Computed values

Al substituting for Si near the Si3N4/Al0.25Ga0.75N interfaces on both polar faces (0.8 Å into the amorphous Si3N4 from interface 2, the N face, (000-1), of Al0.25Ga0.75N against Si3N4, at a site bonded to 4 N) was studied in DFT (r2SCAN) (remark: one site in one model; shallow levels aren't counted), where its charge state stable throughout the band gap of Al0.25Ga0.75N equals -1 e.
Within HISS, Al substituting for Si near the SiO2/Al0.25Ga0.75N interfaces on both polar faces (a-SiO2, 3.7 Å from interface 1 on metal-polar Al0.25Ga0.75N(0001), site with 4 O neighbours) (remark: one site in one model; shallow levels aren't counted) is found to have a charge state stable throughout the band gap of Al0.25Ga0.75N of -1 e.
Within hybrid DFT (HSE06), substitutional Ga on the Al site near the interface of Al2O3 on Al0.25Ga0.75N(0001) (a-Al2O3/Al0.25Ga0.75N(0001) Ga-face, interface 1, 2.2 Å into the a-Al2O3, site bonded to 5 O) (remark: one site in one model; shallow levels aren't counted) is found to have a charge state stable throughout the band gap of Al0.25Ga0.75N of 0.00 e.